Simulation summary

a Si dangling bond (backed by two N and one O) with Sb in place of the Si near the interface of Si2N2O on Si(001), 3.4 Å into the amorphous Si2N2O from interface 2
functional: hybrid DFT (HSE06)
remark: one site in one model; not checked against measurements
passivation reaction energy (negative if exothermic) exchanging atoms with rhombohedral Sb and Si (Fermi level at mid-gap of Si): 2.87 eV